{"formula": "PbTeI6", "sg": "R3", "xc": "HSE06", "calculated Eg [eV]": 2.18}